First-principles data

monoclinic hafnium dioxide in #14, (H_i–C_O) defect complex, on the O site with 4 Hf neighbours at a mean 2.20 Å, net spin 1 μB at charge 0 and 0 μB at charge -1, in a metastable form at charge 0; r²SCAN (remark: one charge is never the lowest (negative U); the host also self-traps holes; such energies were too low in their lab check); vertical emission energy for radiative capture of a hole by the defect in charge state -1 0.96 eV; vertical optical ionization energy, hole to the valence band, initial charge state 0 2.92 eV
InGaZnO4 (indium gallium zinc oxide) in #10, vanadium at the gallium position, with its cations ordered, net spin 1 μB at charge +1 and 2 μB at charge 0; HSE06 + one-dimensional multiphonon theory (remark: the carrier changes its orbital on the way; other routes probably dominate; depends on where the coupling is taken; such values missed their lab check badly, and real capture can be far faster); electron trapping cross-section at room temperature, direct multiphonon mechanism, trap charge +1 before capture 2e-17 cm²; electron trapping cross-section at 150 K, direct multiphonon mechanism, trap charge +1 before capture 3.5e-18 cm²; electron trapping cross-section at 450 K, direct multiphonon mechanism, trap charge +1 before capture 4.4e-17 cm²; electron trapping coefficient at room temperature via direct multiphonon emission, trap charge state +1 prior to capture 4.7e-10 cm³/s; activation energy of the electron capture cross-section near 300 K, charge state +1 0.06 eV
the aqueous cleavage of the Hf-O bond of HfF3-OSi(OH)3 (a cluster model of a silicate of Hf) by acid hydrolysis with H3O⁺, 3 further explicit waters, etchant at 1 mol/L, hydrolysis; r2SCAN-D4/SMD//B3LYP-D4 (remark: this method missed its lab check; the change with temperature is unreliable; the metal has fewer neighbors than in many solids, so may react far more easily than its film; the metal may hold too few waters; ωB97M-V's barriers on metals are below measured ones; forms with a further bridge, which can be much lower, were left out); common logarithm of the transition-state theory (TST) rate per bond per second in 1 molar etchant at 80 °C 8.0; common logarithm of the transition-state theory (TST) rate per bond per second in 1 molar etchant at 160 °C 8.8
diamond cubic elemental silicon, (H_i–Sn_Si) defect complex, charge 0, spin 1/2, about C3v symmetry, nucleus: Si with 1 H at 1.56 Å, 3 Si at 2.34 to 2.35 Å and 1 Sn at 2.83 Å, 2.83 Å from the atom with the most spin; HSE06 (remark: this charge is never the stable one; sensitive to the k-mesh); spin density integrated over the atom's Voronoi cell 0.072 electrons; integrated s spin density inside the atomic PAW sphere -0.001 electrons; net p-electron spin within the atom's projector augmented-wave sphere -0.009 electrons; Nd↑ − Nd↓ in the atom's PAW sphere 0.022 electrons
MoSi2 (moly disilicide) in #139, free-standing (101) slab, 1.19 nm thick,, 12 atomic layers, both faces Si-terminated and cut 0.99 Å above the next Mo layer, 300 K, current along [010]; PBEsol on rescaled r2SCAN geometries (remark: not checked against measurements); ballistic conductance per width G/W at -0.2 eV relative to the Fermi level 8.42 G₀/nm; ballistic conductance per width G/W at -0.1 eV relative to the Fermi level 8.31 G₀/nm; ballistic conductance per width G/W at +0.1 eV relative to the Fermi level 6.72 G₀/nm; ballistic conductance per width G/W at +0.2 eV relative to the Fermi level 5.25 G₀/nm
gaseous WCl3⁺, triplet, cation of: tungsten trichloride; B2GP-PLYP-D3(BJ)//ωB97X-D3(BJ) (remark: the singlet is spin-contaminated, so the true gap may differ much; a ground state's spin is unsure); triplet-to-singlet electronic energy change 0.05 eV
N vacancy in a sandwich of amorphous HfO2 between TiN(001) electrodes, in the electrode's outer plane at interface 1, at a site bonded to 5 Ti, 8.6×10¹³ per cm²; r²SCAN (remark: one site in one model; only its sign was checked against measurements); electron Schottky barrier shift (positive if the effective work function rises) -0.05 eV
pair of neutral Cr and Sb atoms in vacuum, lowest electronic state found, classical scattering by the repulsive part of the potential, by centre-of-mass energy; scalar-relativistic MP2 (remark: not checked against measurements); momentum-transfer cross section at 100 eV 4.60 Å²